Calculated properties

| formula | symmetry | case | theory | density of states within about 0.4 eV of the Fermi level [states/eV per atom] |
|---|---|---|---|---|
| YRh3Sn2 | P6mm | neutral Sn vacancy, 36-atom cell | DFT (r2SCAN) | 0.429 |